DFT results

formula, symmetry, theory, result
VTl₂I₄Br₂, C2/m, r²SCAN+U+rVV10, Br quadrupolar coupling constant CQ (absolute value) 123 MHz; highest-frequency Br NQR line 61.7 MHz
AgAu5Ge, P4/mmm, r2SCAN meta-GGA, mean Bader atomic volume of silver 15.6 Å3; mean Bader atomic volume of gold 19.8 Å3; mean Bader atomic volume of germanium 13.1 Å3
GaSb, P4₂/mnm, r²SCAN+rVV10, Ga 4s orbital occupancy per atom 1.2; centre of gravity of the occupied Ga 4s states with respect to the top of the valence band -6.97 eV; Ga 4p orbital occupancy per atom 2.0; Sb 5s orbital occupancy per atom 1.4; centre of gravity of the occupied Sb 5s states with respect to the top of the valence band -9.65 eV; Sb 5p orbital occupancy per atom 3.4
Y₅Si₄, Pnma, r2SCAN meta-GGA, cell volume per atom 23.4 Å^3/atom